Relaxed structures from a DFT study of an O vacancy near the interface of orthorhombic HfO2(100) on amorphous Al2O3

They can include metastable forms and reference structures, such as a clean host or a free molecule. Learned potentials proposed many of the starting structures, and made any amorphous part.

A periodic cell (Al54Hf50O180, charge -2), relaxed in HSE06:
284
Lattice="11.2608 0 0 0.0512 11.2991 0 0 0 24.4026" pbc="T T T"
O 7.123 3.934 0.04
O 6.162 1.582 0.094
O 7.498 8.683 0.092
O 1.324 3.449 0.193
O 8.638 6.104 0.172
O 3.725 8.066 0.156
O 9.989 10.107 0.243
O 4.715 4.457 0.265
O 8.988 2.188 0.521
O 2.24 11.082 0.546
O 11.133 6.538 0.55
Hf 6.443 11.056 0.897
Hf 2.017 1.731 1.129
Hf 8.861 4.246 1.136
Hf 4.198 6.339 1.076
Hf 11.095 8.462 1.157
Hf 1.08 5.124 1.416
Hf 3.461 9.702 1.387
Hf 9.904 0.59 1.493
Hf 5.579 3.023 1.486
Hf 7.573 7.219 1.478
O 3.845 1.851 1.916
O 1.588 8.55 2.029
O 8.206 10.857 2
O 10.621 4.066 2.098
O 5.968 6.179 2.242
O 0.494 1.136 2.445
O 9.478 7.925 2.388
O 2.837 5.646 2.531
O 5.176 10.222 2.489
O 7.35 3.424 2.566
O 6.114 1.233 2.717
O 3.94 7.967 2.745
O 1.672 3.399 2.776
O 8.387 5.667 2.785
O 10.646 10.198 2.76
O 7.145 8.504 3.139
O 9.432 1.732 3.215
O 4.93 3.972 3.242
O 0.457 6.331 3.175
O 2.748 10.854 3.173
Hf 8.836 9.635 3.641
Hf 4.391 0.644 3.712
Hf 11.146 2.879 3.736
Hf 2.165 7.428 3.727
Hf 6.632 5.125 3.846
Hf 0.899 10.851 4.046
Hf 7.595 1.825 4.062
Hf 3.103 4.088 4.102
Hf 9.899 6.345 4.05
Hf 5.367 8.63 4.089
O 0.994 8.821 4.644
O 7.746 11.057 4.648
O 3.225 2.023 4.653
O 10.007 4.304 4.673
O 5.493 6.587 4.723
O 0.224 1.287 5.093
O 2.461 5.834 5.121
O 9.232 8.081 5.071
O 4.731 10.368 5.14
O 6.962 3.532 5.178
O 5.833 1.3 5.364
O 1.345 3.55 5.387
O 8.109 5.811 5.369
O 3.59 8.103 5.364
O 10.371 10.344 5.364
O 8.855 2.027 5.833
O 11.102 6.554 5.834
O 6.628 8.827 5.837
O 2.116 11.05 5.845
O 4.356 4.291 5.859
Hf 10.998 8.606 6.348
Hf 1.983 1.789 6.368
Hf 8.751 4.071 6.384
Hf 4.244 6.349 6.379
Hf 6.527 10.861 6.368
Hf 9.99 0.603 6.684
Hf 5.511 2.863 6.725
Hf 0.999 5.132 6.701
Hf 7.774 7.391 6.696
Hf 3.291 9.659 6.723
O 3.801 1.699 7.305
O 10.57 3.969 7.303
O 6.087 6.235 7.264
O 1.559 8.542 7.289
O 8.329 10.778 7.309
O 0.495 1.119 7.709
O 2.764 5.649 7.699
O 9.536 7.932 7.745
O 7.278 3.403 7.75
O 5.081 10.166 7.798
O 6.161 1.14 8.014
O 1.648 3.371 8.024
O 8.455 5.645 7.969
O 3.923 7.918 7.978
O 10.659 10.158 7.979
O 9.411 1.747 8.478
O 4.929 3.957 8.491
O 0.424 6.252 8.46
O 7.196 8.473 8.467
O 2.728 10.753 8.502
Hf 4.409 0.573 9.02
Hf 11.1 2.848 9.008
Hf 6.633 5.133 8.985
Hf 2.148 7.354 8.975
Hf 8.864 9.671 9.036
Hf 3.122 3.992 9.341
Hf 9.876 6.36 9.333
Hf 0.861 10.759 9.273
Hf 7.611 1.829 9.397
Hf 5.4 8.54 9.384
O 5.38 6.497 9.827
O 3.218 1.952 9.928
O 0.955 8.756 9.907
O 10.056 4.33 9.99
O 7.712 11.1 9.963
O 2.472 5.716 10.214
O 0.224 1.185 10.269
O 7.008 3.567 10.332
O 9.278 8.086 10.391
O 8.052 5.85 10.521
O 4.749 10.302 10.495
O 3.534 8.034 10.636
O 10.292 10.383 10.586
O 5.742 1.33 10.684
O 1.325 3.461 10.685
O 6.741 8.845 11.017
O 8.865 2.011 11.155
O 4.356 4.225 11.221
O 11.079 6.582 11.177
O 2.121 10.877 11.18
Hf 1.888 1.551 11.482
Hf 8.602 4.134 11.625
Hf 4.098 6.259 11.602
Hf 11.023 8.702 11.618
Hf 6.507 10.809 11.678
Hf 0.8 5.015 11.874
Hf 7.846 7.374 11.944
Hf 9.987 0.599 12.144
Hf 3.4 9.504 12.101
Hf 5.33 2.718 12.184
O 5.889 6.776 12.348
O 10.399 4.081 12.637
O 3.406 1.97 12.727
O 2.357 5.914 12.684
O 8.406 10.631 12.681
O 1.503 8.495 12.755
O 0.412 1.627 12.89
O 7.101 3.36 12.941
O 8.295 5.667 13.08
O 9.637 8.044 13.08
O 11.076 10.298 13.063
O 6.085 0.913 13.175
O 5.203 9.775 13.175
O 3.813 7.683 13.405
O 1.351 3.894 13.828
O 7.359 8.208 13.813
O 9.415 1.917 13.89
Al 10.941 2.949 13.924
Al 5.613 7.743 13.901
O 2.857 10.398 13.883
Al 2.103 7.126 14.014
Al 2.863 2.911 14.127
O 4.398 3.772 14.13
Al 8.627 9.465 14.058
Al 1.189 9.863 14.16
Al 7.908 2.68 14.334
O 0.296 6.337 14.435
Al 7.654 5.677 14.726
Al 10.112 7.307 14.697
Al 6.339 0.312 14.805
O 5.904 6.03 14.794
Al 4.178 9.897 15.012
Al 4.435 5.142 15.2
O 1.58 8.386 15.249
O 7.713 10.489 15.236
O 2.732 5.795 15.295
O 9.981 9.004 15.338
O 8.096 4.083 15.392
Al 0.968 4.941 15.38
O 6.966 1.783 15.458
O 2.203 2.163 15.468
O 5.236 8.479 15.5
O 10.78 3.82 15.57
O 0.731 10.934 15.577
O 8.857 6.572 15.703
O 5.009 11.288 15.781
Al 1.539 0.956 16.428
O 3.212 9.884 16.523
Al 10.928 9.925 16.536
Al 9.347 3.892 16.666
Al 2.176 8.596 16.922
Al 8.106 10.25 16.946
O 4.375 4.866 16.952
Al 6.023 8.115 17.053
Al 7.267 1.954 17.162
O 1.157 5.223 17.2
O 9.007 2.261 17.319
O 7.768 8.577 17.318
O 6.573 6.418 17.428
O 9.713 10.821 17.385
Al 2.891 5.656 17.534
Al 4.267 10.997 17.484
Al 8.487 6.828 17.642
O 7.154 0.267 17.716
O 2.707 0.698 17.719
O 0.353 1.428 17.668
O 0.675 9.119 17.741
O 6.37 3.19 17.844
O 3.067 7.373 17.765
Al 5.874 4.82 17.906
O 8.936 5.026 17.95
O 5.277 9.413 17.987
O 10.258 7.116 18.187
Al 10.002 1.091 18.327
Al 0.185 5.839 18.564
O 4.953 0.375 18.991
Al 1.534 1.112 19.039
Al 11.25 8.324 19.244
O 3.051 5.354 19.326
Al 6.745 0.141 19.453
O 1.165 6.999 19.461
O 1.619 2.865 19.686
O 10.78 4.736 19.748
O 5.77 4.906 19.661
O 7.929 6.726 19.694
Al 4.9 9.222 19.691
O 0.306 11.144 19.734
O 8.697 0.247 19.8
O 10.121 2.152 19.814
Al 2.991 7.266 19.84
O 4.937 7.469 19.849
Al 8.969 5.101 19.932
O 3.12 9.205 19.943
O 9.686 8.841 20.014
Al 2.988 3.878 20.242
O 2.619 0.531 20.294
O 4.366 2.821 20.329
O 8.011 3.69 20.289
Al 6.239 6.429 20.327
O 6.729 1.612 20.434
Al 0.064 3.221 20.422
Al 4.254 1.07 20.459
Al 6.172 3.354 20.491
O 6.264 10.094 20.467
Al 10.064 10.518 20.516
Al 8.52 1.993 20.628
Al 1.838 10.321 20.804
O 0.686 8.939 20.924
Al 8.887 7.622 21.117
O 9.285 5.927 21.55
O 2.987 7.181 21.81
O 2.492 4.286 21.931
O 4.591 0.306 22.019
O 7.717 8.56 21.995
O 0.204 2.804 22.126
O 6.338 6.185 22.051
Al 5.931 10.402 22.22
O 9.921 10.558 22.244
O 6.153 3.497 22.29
O 1.427 11.148 22.34
O 8.687 2.079 22.402
Al 0.331 8.063 22.395
O 0.492 6.309 22.459
O 5.258 8.78 22.47
Al 2.16 5.887 22.661
O 9.87 7.947 22.832
Al 1.768 2.997 22.944
Al 3.54 8.665 22.855
Al 6.543 7.735 23.057
Al 3.081 11.254 23.184
Al 10.038 6.01 23.28
Al 8.703 9.545 23.283
O 7.255 10.839 23.329
Al 7.218 2.475 23.356
Al 10.148 2.488 23.418
Al 6.036 4.956 23.402
Al 0.08 10.739 23.388
O 2.796 1.743 23.529
O 10.013 4.238 23.785
O 0.776 9.027 23.777
O 11.097 1.082 24.192
O 5.978 6.627 24.326
O 2.464 5.807 24.377

A periodic cell (Al108Hf100O361, charge +2), relaxed in HSE06:
569
Lattice="11.312 11.2991 0 -11.2096 11.2991 0 0 0 24.4026" pbc="T T T"
O 7.157 15.213 0.019
O 1.383 3.455 0.15
O -7.62 8.171 0.097
O 3.603 8.169 0.079
O -6.741 10.749 0.067
O 6.227 12.828 0.094
O -4.955 12.891 0.084
O -2.684 6.111 0.171
O -3.903 8.738 0.156
O 7.512 8.822 0.176
O 1.39 14.753 0.155
O -2.619 17.482 0.161
O -1.4 10.173 0.309
O 2.825 11.174 0.252
O -6.454 15.835 0.274
O 4.746 15.768 0.259
O 10.085 10.118 0.364
O -9.369 11.01 0.49
O -2.079 13.545 0.525
O 9.071 13.494 0.525
O -0.108 17.824 0.542
O -0.135 6.463 0.587
Hf -4.829 11.034 0.928
Hf 6.668 11.023 0.95
Hf 2.079 13.032 1.027
Hf 4.199 17.676 1.048
Hf -2.41 4.247 1.135
Hf 4.176 6.388 1.066
Hf -0.331 8.378 1.077
Hf -9.27 13.023 1.108
Hf -2.35 15.603 1.116
Hf -0.122 19.696 1.228
Hf 1.104 5.092 1.44
Hf 1.126 16.423 1.42
Hf -3.75 7.205 1.502
Hf 3.132 9.599 1.468
Hf -7.975 9.712 1.458
Hf -5.649 14.309 1.457
Hf 5.629 14.321 1.464
Hf -3.643 18.586 1.538
Hf -1.332 11.958 1.555
Hf 10.009 11.978 1.565
O 5.031 10.286 1.809
O -7.405 13.136 1.792
O 3.87 13.211 1.835
O 1.435 8.544 2.015
O -3.107 10.979 2.012
O 8.276 10.972 2.034
O -0.635 4.041 2.075
O -0.598 15.411 2.098
O 1.633 19.878 2.064
O -5.342 6.175 2.232
O 0.583 12.43 2.342
O 5.91 6.38 2.352
O -1.824 7.939 2.368
O -6.135 10.195 2.442
O -1.759 19.249 2.425
O 0.511 1.176 2.493
O 2.854 5.673 2.526
O -3.872 14.729 2.522
O 7.394 14.706 2.548
O 2.879 16.949 2.508
O -7.367 7.982 2.711
O -5.149 12.54 2.696
O 6.163 12.466 2.699
O 1.713 14.709 2.736
O 1.679 3.415 2.759
O -2.901 5.669 2.779
O 3.836 8.043 2.763
O -0.685 10.249 2.789
O -2.859 16.992 2.767
O -0.57 21.537 2.826
O -4.136 8.53 3.119
O 7.107 8.694 3.084
O -8.555 10.885 3.134
O 2.669 10.876 3.059
O 0.487 17.691 3.13
O 0.444 6.286 3.193
O -1.768 13.069 3.227
O 9.492 13.081 3.24
O 4.984 15.243 3.223
O -6.287 15.284 3.192
Hf 4.409 11.939 3.64
Hf -2.447 9.635 3.685
Hf 8.887 9.652 3.74
Hf -6.836 11.932 3.724
Hf -0.048 14.205 3.739
Hf -0.104 2.907 3.777
Hf 2.105 7.38 3.799
Hf -4.577 16.385 3.832
Hf 2.21 18.712 3.777
Hf -4.654 5.111 3.852
Hf 3.11 4.078 4.118
Hf -1.384 6.32 4.082
Hf 5.4 8.414 4.116
Hf -5.911 8.612 4.089
Hf 0.842 10.845 4.069
Hf -10.382 10.86 4.112
Hf -3.633 13.11 4.067
Hf 7.634 13.127 4.08
Hf 3.161 15.37 4.085
Hf -1.313 17.627 4.079
O -3.521 11.068 4.642
O -8.001 13.316 4.617
O 3.275 13.296 4.587
O -1.266 4.314 4.68
O -5.79 6.582 4.705
O 0.995 8.829 4.654
O 7.79 11.087 4.654
O -1.195 15.606 4.666
O 1.045 20.122 4.662
O 5.475 6.492 4.79
O 4.812 10.288 4.849
O 0.192 1.291 5.116
O 2.442 5.815 5.134
O -2.04 8.083 5.057
O -6.547 10.359 5.101
O 0.263 12.581 5.051
O 2.495 17.112 5.104
O -1.992 19.367 5.077
O -4.267 14.818 5.156
O 6.991 14.824 5.171
O -5.392 12.587 5.35
O 5.845 12.573 5.336
O 1.338 3.543 5.382
O -3.169 5.807 5.364
O 3.596 8.05 5.398
O -7.682 8.089 5.358
O -0.895 10.337 5.38
O 1.4 14.83 5.362
O -3.114 17.092 5.359
O -0.848 21.624 5.394
O -0.164 6.557 5.83
O -4.642 8.827 5.81
O 6.629 8.777 5.807
O 2.159 11.046 5.779
O -9.139 11.056 5.84
O -2.379 13.32 5.819
O 8.88 13.332 5.836
O 4.394 15.574 5.833
O -0.106 17.845 5.817
O -6.885 15.554 5.861
Hf 6.503 10.83 6.322
Hf -2.538 4.067 6.407
Hf -0.298 8.597 6.383
Hf -4.757 10.854 6.383
Hf -9.249 13.088 6.396
Hf 2.023 13.074 6.359
Hf -2.476 15.355 6.4
Hf 4.28 17.629 6.389
Hf -0.219 19.889 6.388
Hf 4.217 6.305 6.457
Hf 0.964 5.113 6.73
Hf -3.519 7.383 6.709
Hf -7.988 9.647 6.74
Hf 3.227 9.615 6.723
Hf -1.257 11.901 6.706
Hf 9.999 11.904 6.713
Hf -5.719 14.141 6.744
Hf 5.541 14.139 6.724
Hf 1.039 16.409 6.713
Hf -3.442 18.66 6.733
O -0.711 3.957 7.302
O -5.192 6.225 7.252
O 6.073 6.229 7.291
O 1.532 8.533 7.296
O -2.953 10.769 7.303
O 8.29 10.758 7.292
O -7.423 12.986 7.295
O 3.827 12.999 7.279
O -0.653 15.254 7.286
O 1.599 19.839 7.293
O 0.479 1.103 7.714
O 2.732 5.621 7.724
O -1.751 7.92 7.741
O 5.021 10.163 7.682
O 0.535 12.402 7.675
O -3.949 14.693 7.747
O 7.306 14.687 7.746
O 2.801 16.937 7.693
O -6.2 10.158 7.78
O -1.685 19.21 7.754
O 1.622 3.355 8.03
O -2.83 5.636 7.967
O -7.353 7.907 7.972
O 3.888 7.897 8.005
O -0.63 10.149 7.991
O -5.066 12.428 8.012
O 6.187 12.418 7.996
O 1.68 14.662 8.015
O -2.767 16.927 7.971
O -0.58 21.448 7.991
O 0.461 17.543 8.444
O 0.399 6.249 8.458
O -4.089 8.47 8.454
O 7.17 8.475 8.452
O -8.549 10.742 8.498
O 2.697 10.739 8.475
O -1.814 13.04 8.469
O 9.44 13.032 8.476
O 4.959 15.245 8.472
O -6.301 15.251 8.486
Hf -0.182 2.831 9.028
Hf -4.649 5.116 8.991
Hf 2.119 7.337 9.013
Hf 8.84 9.666 9.049
Hf -6.82 11.859 9.031
Hf 4.434 11.851 8.998
Hf -0.12 14.139 9.013
Hf -4.588 16.411 9.008
Hf 2.186 18.641 8.985
Hf -2.422 9.662 9.056
Hf -1.406 6.346 9.345
Hf -10.417 10.753 9.285
Hf 0.843 10.752 9.282
Hf 3.161 15.274 9.347
Hf -1.338 17.647 9.348
Hf 3.104 3.974 9.364
Hf -5.878 8.523 9.391
Hf 5.386 8.505 9.393
Hf -3.612 13.117 9.411
Hf 7.63 13.117 9.399
O -5.902 6.484 9.816
O 5.365 6.482 9.836
O 0.942 8.753 9.912
O -8.016 13.235 9.923
O 3.252 13.231 9.912
O 0.992 20.045 9.903
O -1.223 4.324 9.983
O -3.56 11.098 9.963
O 7.699 11.095 9.958
O -1.163 15.618 9.984
O 2.442 5.702 10.239
O 2.501 17.003 10.219
O 0.204 1.179 10.278
O 0.267 12.483 10.252
O -4.217 14.852 10.345
O 7.042 14.859 10.326
O -1.991 8.079 10.393
O 4.737 10.279 10.447
O -1.943 19.377 10.395
O -3.226 5.844 10.518
O -6.528 10.288 10.487
O -3.167 17.139 10.525
O -7.743 8.02 10.628
O 3.515 8.012 10.648
O -0.981 10.381 10.6
O 10.278 10.376 10.592
O 1.31 3.449 10.696
O -5.483 12.617 10.683
O 5.772 12.614 10.676
O 1.367 14.75 10.687
O -4.519 8.845 11.004
O 6.735 8.836 11.006
O 8.901 13.308 11.145
O -0.184 6.578 11.175
O -9.163 10.869 11.173
O 2.103 10.87 11.168
O -2.352 13.305 11.155
O -6.868 15.514 11.208
O 4.389 15.512 11.207
O -0.136 17.871 11.175
Hf -9.338 12.843 11.5
Hf 1.923 12.846 11.485
Hf -2.671 4.123 11.623
Hf 4.087 6.245 11.62
Hf -0.248 8.702 11.628
Hf -2.608 15.427 11.635
Hf 4.134 17.546 11.601
Hf -0.196 20.001 11.621
Hf -4.77 10.804 11.681
Hf 6.489 10.802 11.668
Hf 0.801 5.018 11.88
Hf -3.422 7.37 11.938
Hf 0.851 16.312 11.878
Hf -3.365 18.672 11.947
Hf -7.883 9.496 12.087
Hf 3.373 9.498 12.091
Hf 10.017 11.897 12.141
Hf -1.246 11.892 12.157
Hf -5.881 14.02 12.186
Hf 5.357 14.007 12.184
O -5.383 6.786 12.325
O 5.883 6.78 12.342
O -0.859 4.084 12.631
O -0.803 15.379 12.642
O 2.36 5.884 12.724
O -2.871 10.62 12.679
O 8.388 10.629 12.672
O 3.441 13.243 12.732
O -7.805 13.26 12.723
O 2.409 17.183 12.711
O 1.49 8.491 12.764
O 1.542 19.792 12.755
O 0.392 1.615 12.901
O 0.443 12.917 12.892
O -4.114 14.675 12.945
O 7.125 14.669 12.93
O -2.963 5.668 13.067
O -1.627 8.044 13.088
O 5.184 9.772 13.146
O -0.204 10.295 13.087
O -2.904 16.973 13.081
O -1.572 19.354 13.096
O -0.151 21.598 13.074
O -6.069 9.767 13.16
O -5.116 12.218 13.178
O 6.137 12.211 13.173
O -7.466 7.68 13.388
O 3.799 7.676 13.404
O -3.902 8.19 13.828
O 7.358 8.214 13.821
O -1.879 1.936 13.887
Al -0.344 2.945 13.916
O 1.357 3.846 13.877
Al -5.666 7.757 13.867
Al 5.6 7.768 13.872
O -8.409 10.406 13.866
O 2.844 10.4 13.876
O -1.82 13.233 13.907
Al -0.284 14.242 13.932
O 1.408 15.143 13.892
Al 2.097 7.132 14.02
Al 2.145 18.432 14.011
Al 2.888 2.887 14.145
Al -2.635 9.462 14.056
Al 8.63 9.478 14.053
O 4.439 15.046 14.116
O -6.799 15.08 14.094
Al 1.178 9.876 14.174
Al 2.918 14.149 14.169
Al 1.234 21.181 14.156
Al 7.925 13.998 14.328
O 0.313 6.336 14.431
Al -3.317 14.018 14.351
O 0.358 17.641 14.427
Al -3.627 5.71 14.696
Al -1.129 7.312 14.689
Al -3.552 17.022 14.718
Al -1.07 18.636 14.703
O -5.374 6.046 14.765
O 5.91 6.066 14.791
Al -4.849 11.646 14.809
Al 6.396 11.629 14.801
Al -7.071 9.921 14.973
Al 4.168 9.922 14.994
Al 4.468 5.139 15.172
O -3.531 10.515 15.232
O 7.731 10.524 15.239
Al 4.493 16.427 15.164
O 2.747 5.777 15.346
O 1.573 8.39 15.266
O 2.791 17.096 15.333
O 1.614 19.698 15.253
O -3.229 4.115 15.385
Al 0.957 4.928 15.37
O -1.283 8.999 15.361
O -3.159 15.427 15.418
Al 1.003 16.24 15.373
O -1.226 20.333 15.366
O -6.04 8.487 15.463
O 5.222 8.505 15.464
O -4.278 13.135 15.481
O 6.987 13.108 15.472
O -8.847 13.409 15.528
O 2.353 13.373 15.542
O -0.507 3.843 15.553
O 0.742 10.933 15.619
O -10.499 10.956 15.594
O -0.454 15.141 15.575
O -2.372 6.546 15.699
O -2.32 17.885 15.709
O -6.227 11.292 15.778
O 5.017 11.3 15.784
O -8.053 9.929 16.495
O 3.186 9.936 16.516
Al -9.538 12.201 16.464
Al 1.658 12.193 16.517
Al -0.256 21.252 16.546
Al -1.942 3.978 16.607
Al -0.335 9.926 16.553
Al -1.878 15.275 16.654
O 4.435 4.858 16.924
Al 2.175 8.622 16.926
Al -3.14 10.267 16.931
Al 8.152 10.286 16.934
O 4.457 16.145 16.917
Al 2.235 19.928 16.906
Al -5.197 8.102 16.966
Al 6.079 8.132 16.964
O -2.239 2.323 17.227
O 1.141 5.208 17.194
Al -3.952 13.31 17.174
Al 7.327 13.284 17.16
O 1.189 16.542 17.19
O -3.456 8.577 17.286
O 7.812 8.614 17.295
O -2.207 13.628 17.292
Al 2.902 5.642 17.405
O -4.663 6.413 17.375
O -1.537 10.852 17.406
O 9.756 10.885 17.42
Al 2.95 16.964 17.421
O -4.599 17.755 17.412
Al -6.938 10.965 17.463
Al 4.294 10.99 17.47
Al -2.762 6.824 17.575
Al -2.693 18.178 17.613
O 0.473 1.42 17.69
O 3.068 7.36 17.724
O -4.02 11.607 17.714
O 3.134 18.685 17.723
O 0.668 9.127 17.783
O 7.284 11.604 17.761
O -8.418 11.968 17.833
O 0.463 12.661 17.764
O 0.753 20.471 17.771
O -5.919 9.406 17.895
O 5.32 9.416 17.883
O 2.803 11.969 17.873
O 6.448 14.48 17.936
Al 5.942 16.121 17.872
Al -5.303 16.166 17.904
O -2.343 5.038 17.959
O -4.816 14.508 17.99
O -2.276 16.386 17.971
Al -1.184 1.229 18.137
Al -1.214 12.478 18.24
O -0.947 18.474 18.227
O -1.014 7.088 18.259
Al 0.213 5.816 18.577
Al 0.252 17.186 18.553
O -6.212 11.532 19.055
O 5.02 11.532 19.061
Al -9.594 12.418 19.117
O 3.078 5.351 19.244
Al 1.651 12.425 19.176
O 3.127 16.672 19.246
Al 0 8.287 19.263
Al 0.074 19.659 19.268
Al -4.365 11.442 19.444
O 1.25 18.333 19.445
O 1.189 6.986 19.47
Al 6.895 11.401 19.476
Al -6.274 9.27 19.588
Al 4.919 9.28 19.557
O 5.809 16.218 19.635
O -1.163 2.096 19.727
O 1.63 2.869 19.7
O -3.404 6.737 19.662
Al 3.034 7.231 19.683
O 3.125 9.189 19.724
O 1.695 14.174 19.729
O -5.416 16.294 19.666
O -3.289 18.129 19.724
Al 3.085 18.575 19.695
O -0.485 4.719 19.765
O -6.308 7.514 19.823
O -8.058 9.232 19.796
O -2.461 11.565 19.834
O -1.066 13.467 19.773
O -0.423 16.098 19.755
Al -2.276 5.13 19.92
O 4.938 7.541 19.871
O -10.768 11.178 19.905
Al -2.231 16.486 19.94
O -1.554 8.896 20.01
O 0.488 11.158 19.965
O 8.709 11.467 20.08
O -1.438 20.211 20.12
Al 3.003 3.905 20.201
Al 3.073 15.221 20.199
O -3.211 3.71 20.33
Al -5.075 6.424 20.315
Al 6.246 6.507 20.343
O 4.432 14.131 20.306
O -6.812 14.154 20.263
O -3.152 15.045 20.307
Al 0.039 3.177 20.376
O -4.814 10.005 20.39
O 6.333 9.995 20.395
Al -6.855 12.414 20.426
O -4.441 12.941 20.388
O 6.755 12.916 20.398
Al 0.11 14.571 20.374
Al -4.997 14.703 20.389
Al 6.246 14.674 20.435
Al -1.133 10.56 20.513
O -8.526 11.903 20.494
Al 4.451 12.39 20.489
Al 10.194 10.597 20.631
O 2.748 11.864 20.573
Al -2.656 13.34 20.614
Al 8.569 13.268 20.635
Al -9.232 10.248 20.705
Al 1.987 10.182 20.674
Al -2.505 7.68 20.898
O 0.857 20.261 20.94
O 0.703 8.931 20.973
Al -2.361 19.017 21.118
O -1.914 6.138 21.526
O -1.943 17.331 21.566
O 3.046 7.162 21.768
O 3.064 18.527 21.764
O 2.468 4.319 21.896
O 2.521 15.701 21.864
O -4.949 6.215 22.043
O -6.312 11.68 21.962
O 0.18 2.764 22.085
O -3.464 8.529 22.075
O 7.718 8.728 22.057
Al 6.284 10.338 22.119
Al -5.094 10.374 22.104
O 4.938 11.625 22.088
O 0.211 14.158 22.087
O -4.866 17.629 22.092
O -1.307 10.516 22.242
O -5.073 14.877 22.226
O 2.787 9.996 22.291
O 6.184 14.802 22.257
O -8.514 10.112 22.391
O 10.295 10.591 22.384
O -2.521 13.397 22.401
O 8.726 13.381 22.403
O 0.51 17.701 22.438
Al 0.328 19.454 22.389
O 0.494 6.439 22.509
Al 0.283 8.178 22.489
O -5.991 8.885 22.486
Al 2.141 5.917 22.641
Al 2.174 17.279 22.618
Al 3.621 8.515 22.748
O 5.303 8.987 22.727
Al -7.695 8.574 22.781
Al 1.745 3.018 22.883
Al 3.361 11.535 22.949
Al 1.765 14.454 22.861
O -1.372 19.332 22.898
Al -4.743 7.739 23.068
Al -7.646 11.48 23.145
Al 6.599 7.827 23.155
O 2.749 13.121 23.247
Al -1.24 6.061 23.323
O -1.311 8.034 23.334
O -3.925 10.83 23.329
O 7.458 10.917 23.331
Al -4.034 13.829 23.27
Al 7.23 13.76 23.323
Al -1.188 17.372 23.284
Al -1.131 2.503 23.407
Al -2.595 9.507 23.391
Al 8.871 9.622 23.355
O -8.485 12.978 23.39
Al -1.059 13.854 23.402
Al 6.058 16.247 23.392
Al -5.147 16.323 23.388
Al -0.171 10.72 23.536
O -1.267 4.264 23.744
O 0.828 9.283 23.798
O -1.198 15.604 23.763
O 0.892 20.256 23.82
Al 0.359 22.002 23.778
O 0.015 12.351 24.112
O -0.088 1.157 24.206
O -5.351 6.647 24.309
O 2.49 17.147 24.338
O 2.475 5.843 24.363
O 5.966 6.721 24.381
O -4.063 15.257 24.388
